Calculated properties

DFT-r2SCAN predicts that a nearest-neighbor Cuᵢ–B_Si pair in alpha-quartz SiO₂ (charge 0, atom: B with 4 O at 1.42 to 1.54 Å, part of the defect) has a ground-state Bader charge of B of 2.44 e.

r2SCAN on r2SCAN+rVV10 geometries gives a B atom (bonded to 3 C, and to 3 Ir of the surface) of intact adsorbed BMe3 on adsorbate-free Ir (111) facet (coverage 0.98 per nm²) (remark: at best metastable, as a reacted form is lower) a ground-state Bader charge of B of 1.80 e, a net Bader charge of the core-ionized boron atom, core-hole charge included of 0.03 e and a change in adsorbate Bader electron population from the ground state to the core-hole state (overestimates electron transfer) of 0.89.

DFT-r2SCAN gives a nearest-neighbor Va_Mg–B_Mg pair in B1 MgO (charge -1, atom: B with 3 O at 1.39 to 1.46 Å and 2 Mg at 2.39 Å, part of the defect) a ground-state Bader charge of B of 2.33 e.

DFT-r2SCAN gives B bound to the Hf vacancy in HfC (Fm3̄m) (B next to 4 C, host C displaced off the lattice sites) a q_Bader(B) of 1.52 e and a V_Bader(B) of 3.9 Å3.